DFT results

According to PW91, MoNi [Pm-3m, #221] (using the NiFe cell parameters) has a density of states within about 0.2 eV of the Fermi level of 1.352 states/eV per atom, a mean Fermi velocity of 3.758 10⁵ m/s and a largest spin moment on one atom of 0.000 μB.

According to GGA-PBE, HfO6SnSr2 [Fm-3m, #225] (at 4 GPa) has a lowest optical phonon at the zone centre (negative if imaginary) of -169.7 cm⁻¹.